Computed values

## monoclinic Au1 Ba4 Cl1 I2 (space group P2/m, no. 10)
r2SCAN+rVV10 results
minimum Ba–Au interatomic distance: 3.15 Å
minimum Ba–Cl interatomic distance: 3.22 Å
minimum Ba–I interatomic distance: 3.55 Å

## hexagonal Mo2 Se2 Te4 W1 (space group P-6m2, no. 187)
r2SCAN+rVV10 results
minimum W–Se interatomic distance: 2.57 Å
minimum Mo–Te interatomic distance: 2.70 Å

## La3Au2Ge4 (space group C2/m)
DFT-r2SCAN results
dNN(Ge–Ge): 2.51 Å
minimum Au–Ge interatomic distance: 2.53 Å
minimum La–Ge interatomic distance: 3.20 Å

## CdS (space group P42/mnm)
r2SCAN+rVV10 results
minimum Cd–S interatomic distance: 2.50 Å

## Sr7CaCo3Fe5O24 (space group Cm)
r2SCAN+U results
minimum Co–O interatomic distance: 1.79 Å
minimum Fe–O interatomic distance: 1.84 Å
minimum Ca–O interatomic distance: 2.60 Å
minimum Sr–O interatomic distance: 2.67 Å

## monoclinic Al3 Eu1 La1 O7 (space group P21, no. 4)
DFT-r2SCAN results
minimum Al–O interatomic distance: 1.73 Å
minimum La–O interatomic distance: 2.45 Å
minimum Eu–O interatomic distance: 2.50 Å

## ScMgZrIn (space group Pmmm)
DFT-r2SCAN results
minimum Sc–Mg interatomic distance: 3.14 Å
minimum Zr–In interatomic distance: 3.14 Å

## trigonal C1 N1 Sb1 Sc3 (space group P-3m1, no. 164)
DFT-r2SCAN results
minimum Sc–C interatomic distance: 2.19 Å
minimum Sc–N interatomic distance: 2.22 Å
minimum Sc–Sb interatomic distance: 3.03 Å

## orthorhombic B1 Co1 Pd1 (space group Fdd2, no. 43)
DFT-r2SCAN results
minimum Co–B interatomic distance: 1.99 Å
minimum Pd–B interatomic distance: 2.23 Å

## SrMg6Ag2 (space group P4/mmm)
DFT-r2SCAN results
dNN(Ag–Ag): 2.77 Å
minimum Mg–Ag interatomic distance: 2.80 Å
dNN(Mg–Mg): 3.17 Å
minimum Sr–Ag interatomic distance: 3.48 Å

## trigonal Bi1 Co1 O6 Rh1 (space group P312, no. 149)
r2SCAN+U results
minimum Co–O interatomic distance: 1.88 Å
minimum Rh–O interatomic distance: 1.94 Å
minimum Bi–O interatomic distance: 2.24 Å

## monoclinic Cs5 N6 Tc2 (space group C2/c, no. 15)
r2SCAN+rVV10 results
minimum Tc–N interatomic distance: 1.75 Å
minimum Cs–N interatomic distance: 2.99 Å

## Ca2RhCu3Ga4 (space group P-4m2)
DFT-r2SCAN results
minimum Cu–Ga interatomic distance: 2.45 Å
minimum Rh–Ga interatomic distance: 2.47 Å
minimum Ca–Cu interatomic distance: 3.07 Å

## tetragonal Ca1 Co1 Y2 (space group P4/mmm, no. 123)
DFT-r2SCAN results
minimum Y–Co interatomic distance: 2.94 Å
dNN(Ca–Ca): 3.48 Å

## orthorhombic Bi1 O2 (space group Pmc21, no. 26)
DFT-r2SCAN results
minimum Bi–O interatomic distance: 2.04 Å

## trigonal Al1 Ho1 O6 Te1 (space group P-31c, no. 163)
DFT-r2SCAN results
minimum Al–O interatomic distance: 1.91 Å
minimum Te–O interatomic distance: 1.92 Å
minimum Ho–O interatomic distance: 2.28 Å